We ran HSE06 on a neutral hafnium monovacancy (site 1 of 4) in Hf4Nb2TiC7 (space group Imm2, orthorhombic) (supercell of 28 atoms) and found that its density of states within about 0.4 eV of the Fermi energy is 0.174 states/eV per atom. We ran r²SCAN on a neutral zinc monovacancy in LaZnSi (space group I-4m2, tetragonal) (supercell of 30 atoms) and found that its density of states within about 0.4 eV of the Fermi energy is 0.529 states/eV per atom. We ran mBEEF on NiCuZnAl (space group P4mm) and found that its density of states within about 0.4 eV of the Fermi energy is 0.336 states/eV per atom. When a nitrogen-for-sulfur substitution (3-fold site) in Ir3S8 (space group R-3, rhombohedral) (substituted fraction x = 1/24) is calculated with LDA, the density of states within about 0.4 eV of the Fermi energy is 0.262 states/eV per atom. We ran r²SCAN on YAgSi (space group Pnma, orthorhombic) and found that its density of states within about 0.4 eV of the Fermi energy is 0.200 states/eV per atom. We ran optB88-vdW on a neutral Ca-on-Ag antisite (site 1 of 3) in SrCa2Ag9 (space group C2/m) (36-atom cell) and found that its density of states within about 0.4 eV of the Fermi energy is 0.450 states/eV per atom. When CsLiHgF6 (space group P312, trigonal) is calculated with HSE06 (remark: doubtful: the cells may differ in a second way, such as a distortion that only some of them made, so their differences needn't come from the stated change), the density of states within about 0.4 eV of the Fermi energy is 0.560 states/eV per atom. When Ca2PdPtAu2Al4 (space group Amm2, orthorhombic) is calculated with HSE12s+SOC, the density of states within about 0.4 eV of the Fermi energy is 0.409 states/eV per atom and the energy relative to the composition-weighted average of CaPtAuAl2 and CaPdAuAl2 in their I4mm forms is -1.541 meV/atom. We ran PBEsol on a neutral Y vacancy in BaYZn2Ge2 (space group P63/mmc) (36-atom cell) and found that its density of states within about 0.4 eV of the Fermi energy is 0.421 states/eV per atom. When Cu substituting for Co in TaCo3 (space group P63/mmc) (1 in 18) is calculated with HSE06, the density of states within about 0.4 eV of the Fermi energy is 0.462 states/eV per atom. When a neutral C interstitial in TiNbGaC (space group P-6m2) (32-atom cell) is calculated with optB88-vdW, the density of states within about 0.4 eV of the Fermi energy is 0.344 states/eV per atom. When a neutral tellurium monovacancy (site 3 of 7) in Nb3WSeTe7 (space group Cm, monoclinic) (supercell of 36 atoms) is calculated with r2SCAN+rVV10, the density of states within about 0.4 eV of the Fermi energy is 0.718 states/eV per atom. When Mo2CrRuN4 (space group P3m1) is calculated with r2SCAN-L, the density of states within about 0.4 eV of the Fermi energy is 0.671 states/eV per atom. When Hf2TiRu4Al (space group Pmmm, orthorhombic) is calculated with HSE06, the density of states within about 0.4 eV of the Fermi energy is 0.257 states/eV per atom, the shear modulus (VRH average) is 119.8 GPa, the aggregate Young's modulus Y (VRH) is 304.8 GPa, the highest Γ-point phonon frequency of the simulation cell is 313.0 cm^-1, the ν (Hill average) is 0.272 and the isotropic aggregate V_P is 5.806 km/s. We ran PBEsol on ZrTi2MoZn2 (space group Cmmm) and found that its density of states within about 0.4 eV of the Fermi energy is 0.820 states/eV per atom, its shear modulus (VRH average) is 41.38 GPa, its aggregate Young's modulus Y (VRH) is 112.3 GPa, its highest Γ-point phonon frequency of the simulation cell is 253.9 cm^-1, its energy relative to the composition-weighted average of Ti3MoZn2 and Zr3MoZn2 in their Cmmm forms is 41.87 meV/atom and its ν (Hill average) is 0.357. When CrTi2ZrN4 (space group P4/mmm, tetragonal) is calculated with PBEsol, the density of states within about 0.4 eV of the Fermi energy is 0.427 states/eV per atom, the spin polarization near E_F is 3.98 % and the largest local spin magnetic moment μ_spin is 2.249 μB. We ran HSE06 on ordered Sn3SbTe0.5Se1.5 (space group P-1, triclinic) and found that its density of states within about 0.4 eV of the Fermi energy is 0.417 states/eV per atom. When LaCu2SnSb (space group Cmme, orthorhombic) is calculated with PBEsol, the density of states within about 0.4 eV of the Fermi energy is 0.225 states/eV per atom. We ran OFR2 on an indium-for-magnesium substitution (next to 8 Mg and 4 Sc) in Mg5Sc4 (space group I4/mmm, tetragonal) (dopant: In, 5%) and found that its density of states within about 0.4 eV of the Fermi energy is 0.962 states/eV per atom. We ran r²SCAN on In substituting for Ge in Hf2Ge (space group I4/mcm) (1 in 8) and found that its density of states within about 0.4 eV of the Fermi energy is 0.452 states/eV per atom. We ran r²SCAN on Ta3W4Mo (space group P4/mmm, tetragonal) and found that its density of states within about 0.4 eV of the Fermi energy is 0.532 states/eV per atom. When Tl2TcCl6 (space group Fm-3m, cubic) is calculated with SCAN, the density of states within about 0.4 eV of the Fermi energy is 0.833 states/eV per atom. We ran r²SCAN on a ruthenium-for-aluminum substitution in Zr3AlC2 MAX phase (space group P63/mmc, hexagonal) (substituted fraction x = 1/6) and found that its density of states within about 0.4 eV of the Fermi energy is 0.338 states/eV per atom. When a neutral Ta vacancy (next to 10 Co, 3 Ni and 3 Ta) in Ta2MoCo8Ni (space group P3m1) (36-atom cell) is calculated with r²SCAN, the density of states within about 0.4 eV of the Fermi energy is 1.037 states/eV per atom, the spin polarization near E_F is -29.04 %, the net magnetic moment of the simulation cell (spin only) is 41.61 μB and the largest local spin magnetic moment μ_spin is 2.088 μB. When a neutral iridium monovacancy (next to 12 Ir) in Ir7Pt (space group Fm-3m, cubic) (supercell of 32 atoms) is calculated with r²SCAN, the density of states within about 0.4 eV of the Fermi energy is 1.062 states/eV per atom. When Bi substituting for Sb in CaCu2Sb2O4Se2 (space group C2/m) (1 in 8) is calculated with HSE06+D3(BJ), the density of states within about 0.4 eV of the Fermi energy is 0.246 states/eV per atom. We ran WC on NbTa5W3 (space group Imm2) and found that its density of states within about 0.4 eV of the Fermi energy is 0.952 states/eV per atom. When a tin-for-aluminum substitution in HfRuCoAl (space group F-43m, cubic) (substituted fraction x = 1/8) is calculated with HSE06, the density of states within about 0.4 eV of the Fermi energy is 0.288 states/eV per atom. We ran BEEF-vdW on a neutral Nb-on-Zr antisite (site 2 of 2) in Hf2Zr5NbN8 (space group P2/m) (32-atom cell) and found that its density of states within about 0.4 eV of the Fermi energy is 0.339 states/eV per atom. We ran r2SCAN+rVV10 on a nickel-for-platinum substitution in PtAuCu6 (space group P4/mmm, tetragonal) (substituted fraction x = 1/4) and found that its density of states within about 0.4 eV of the Fermi energy is 0.286 states/eV per atom. When an yttrium-for-plutonium substitution in PuH3 (space group P63/mmc, hexagonal) (substituted fraction x = 1/6) is calculated with MS1 (remark: not the ground state), the density of states within about 0.4 eV of the Fermi energy is 0.941 states/eV per atom, the spin polarization near E_F is 97.46 %, the net magnetic moment of the simulation cell (spin only) is 24.94 μB and the largest local spin magnetic moment μ_spin is 4.891 μB. When a neutral hafnium monovacancy in ordered Hf0.5Ti0.5MoN (space group Pm, monoclinic) (supercell of 24 atoms) is calculated with HSE06, the density of states within about 0.4 eV of the Fermi energy is 0.274 states/eV per atom.